| compound | symmetry | method | ΔE<sub>f</sub> [eV per atom] | lab value |
|---|---|---|---|---|
| rock salt LiBr | Fm-3m | RPBE | -1.49 | formation enthalpy -83.9 kcal/mol (NaCl type, 298 K) |
| Na2Zn3(SeO3)4 | C2/c | optB86b-vdW | -1.29 | - |